Calculated properties

[DFT-PBEsol] Mn2V2O7 [C2/m], F atom occupying an O lattice site (F_{O}) (4-fold site), 1 out of 21: calculated E_gap (HOMO-LUMO) = 0.000 eV